DFT results

scalar-relativistic MP2 gives an isolated Br⁰–Tc⁰ atom pair (lowest-energy state found, with respect to the isolated atoms) (remark: not checked against measurements) an interaction energy (1.6 Å apart) of 9.932 eV, an interaction energy (1.8 Å apart) of 1.531 eV and an interaction energy (2 Å apart) of -1.724 eV.
scalar-relativistic ωB97M-V gives an isolated W⁰–Hg⁰ atom pair (lowest-energy state found, with respect to the isolated atoms) (remark: not checked against measurements; lacks spin-orbit coupling, which matters here) an interaction energy (1.2 Å apart) of 133.2 eV, an interaction energy (1.3 Å apart) of 87.33 eV, an interaction energy (1.4 Å apart) of 58.18 eV, an interaction energy (1.5 Å apart) of 39.03 eV, an interaction energy (1.6 Å apart) of 26.20 eV and an interaction energy (1.8 Å apart) of 11.75 eV.
scalar-relativistic CCSD(T) predicts that an isolated Be⁰–Mn⁰ atom pair (lowest-energy state found, with respect to the isolated atoms) (remark: not checked against measurements) has an interaction energy (0.1 Å apart) of 7330.9 eV, an interaction energy (0.125 Å apart) of 5145.8 eV, an interaction energy (0.15 Å apart) of 3790.6 eV, an interaction energy (0.2 Å apart) of 2224.6 eV, an interaction energy (0.25 Å apart) of 1386.1 eV and an interaction energy (0.3 Å apart) of 905.2 eV.
scalar-relativistic CCSD(T) gives an isolated Na⁰–Zr⁰ atom pair (lowest-energy state found, with respect to the isolated atoms) (remark: not checked against measurements) an interaction energy (1.3 Å apart) of 27.46 eV, an interaction energy (1.4 Å apart) of 18.81 eV, an interaction energy (1.5 Å apart) of 12.80 eV and an interaction energy (1.6 Å apart) of 8.801 eV.
scalar-relativistic ωB97M-V predicts that an isolated Nb⁰–W⁰ atom pair (lowest-energy state found, with respect to the isolated atoms) (remark: not checked against measurements) has an interaction energy (0.8 Å apart) of 607.8 eV, an interaction energy (0.9 Å apart) of 360.1 eV and an interaction energy (1 Å apart) of 214.2 eV.
scalar-relativistic MP2 predicts that an isolated Fe⁰–Hf⁰ atom pair (lowest-energy state found, with respect to the isolated atoms) (remark: not checked against measurements; lacks spin-orbit coupling, which matters here) has an interaction energy (1 Å apart) of 114.1 eV.
scalar-relativistic Hartree-Fock gives an isolated Cs⁰–Tl⁰ atom pair (lowest-energy state found, with respect to the isolated atoms) (remark: not checked against measurements; lacks spin-orbit coupling, which matters here) an interaction energy (1.2 Å apart) of 168.8 eV, an interaction energy (1.3 Å apart) of 114.5 eV, an interaction energy (1.4 Å apart) of 79.20 eV, an interaction energy (1.5 Å apart) of 55.74 eV, an interaction energy (1.6 Å apart) of 39.78 eV and an interaction energy (1.8 Å apart) of 20.95 eV.
scalar-relativistic CCSD(T) gives an isolated pair of neutral V and Rh atoms (lowest electronic state found, relative to the separate atoms) (remark: not checked against measurements) an interaction energy (0.8 Å apart) of 299.8 eV, an interaction energy (0.9 Å apart) of 174.0 eV, an interaction energy (1 Å apart) of 103.1 eV, an interaction energy (1.1 Å apart) of 60.60 eV and an interaction energy (1.2 Å apart) of 34.41 eV.
scalar-relativistic ωB97M-V predicts that an isolated Ba⁰–Hf⁰ atom pair (lowest-energy state found, with respect to the isolated atoms) (remark: not checked against measurements) has an interaction energy (0.9 Å apart) of 482.1 eV and an interaction energy (1 Å apart) of 309.5 eV.
scalar-relativistic Hartree-Fock gives an isolated Li⁰–Cu⁰ atom pair (lowest-energy state found, with respect to the isolated atoms) (remark: not checked against measurements) an interaction energy (0.07 Å apart) of 10675.4 eV, an interaction energy (0.1 Å apart) of 6258.2 eV, an interaction energy (0.125 Å apart) of 4374.6 eV, an interaction energy (0.15 Å apart) of 3198.5 eV, an interaction energy (0.2 Å apart) of 1839.8 eV and an interaction energy (0.25 Å apart) of 1126.5 eV.
scalar-relativistic ωB97M-V gives an isolated Ge⁰–As⁰ atom pair (lowest-energy state found, with respect to the isolated atoms) (remark: not checked against measurements) an interaction energy (2 Å apart) of -2.360 eV.
scalar-relativistic ωB97M-V gives an isolated H⁰–Cs⁰ atom pair (lowest-energy state found, with respect to the isolated atoms) (remark: not checked against measurements) an interaction energy (0.05 Å apart) of 10209.2 eV, an interaction energy (0.07 Å apart) of 6371.4 eV, an interaction energy (0.1 Å apart) of 3698.9 eV, an interaction energy (0.125 Å apart) of 2567.3 eV, an interaction energy (0.15 Å apart) of 1885.3 eV and an interaction energy (0.2 Å apart) of 1134.8 eV.
scalar-relativistic LDA predicts that an isolated pair of neutral H and O atoms (lowest electronic state found, relative to the separate atoms) (remark: not checked against measurements) has an interaction energy (0.25 Å apart) of 146.6 eV, an interaction energy (0.3 Å apart) of 95.78 eV, an interaction energy (0.35 Å apart) of 62.95 eV, an interaction energy (0.4 Å apart) of 41.12 eV, an interaction energy (0.45 Å apart) of 26.32 eV and an interaction energy (0.5 Å apart) of 16.15 eV.
scalar-relativistic ωB97M-V predicts that an isolated N⁰–Se⁰ atom pair (lowest-energy state found, with respect to the isolated atoms) (remark: not checked against measurements) has an interaction energy (0.4 Å apart) of 955.6 eV, an interaction energy (0.45 Å apart) of 683.8 eV, an interaction energy (0.5 Å apart) of 501.5 eV, an interaction energy (0.6 Å apart) of 287.3 eV, an interaction energy (0.7 Å apart) of 174.5 eV and an interaction energy (0.8 Å apart) of 106.6 eV.
scalar-relativistic ωB97M-V gives an isolated Na⁰–K⁰ atom pair (lowest-energy state found, with respect to the isolated atoms) (remark: not checked against measurements) an interaction energy (0.9 Å apart) of 85.10 eV, an interaction energy (1 Å apart) of 60.62 eV, an interaction energy (1.1 Å apart) of 43.27 eV, an interaction energy (1.2 Å apart) of 30.39 eV, an interaction energy (1.3 Å apart) of 21.03 eV and an interaction energy (1.4 Å apart) of 14.45 eV.
scalar-relativistic PBE0 gives an isolated S⁰–Ga⁰ atom pair (lowest-energy state found, with respect to the isolated atoms) (remark: not checked against measurements) an interaction energy (1.8 Å apart) of -2.691 eV and an interaction energy (2 Å apart) of -3.614 eV.